{"formula": "monoclinic Hg3Bi2S2Cl8", "sg": "C2/m, no. 12", "case": "electron transport", "xc": "HSE06 + SOC", "300 K Seebeck coefficient when doped to 1e+18 carriers per cubic centimeter [μV K⁻¹]": -628, "300 K Seebeck coefficient when doped to 1e+19 carriers per cubic centimeter [μV K⁻¹]": -430, "300 K Seebeck coefficient when doped to 1e+20 carriers per cubic centimeter [μV K⁻¹]": -236, "300 K Seebeck coefficient when doped to 1e+21 carriers per cubic centimeter [μV K⁻¹]": -61}